## Y2TiIr4P3 in #115
r2SCAN meta-GGA results
density of states at the Fermi level: 0.59 per eV per atom

## Pd12PtAu3 in #123
r2SCAN meta-GGA results
density of states at the Fermi level: 1.10 per eV per atom

## Ag2Au6Sn in #12
r2SCAN meta-GGA results
density of states at the Fermi level: 0.23 per eV per atom

## La2Zn5Pb in Cmcm
r2SCAN meta-GGA results
density of states at the Fermi level: 0.46 per eV per atom